RuRhNiAl3 (P4mm, tetragonal) / r²SCAN+rVV10 / volume 12.7 Å³/atom
Y2Cu6B (Fm-3m, cubic) / DFT (PBEsol) / volume 14.5 Å³/atom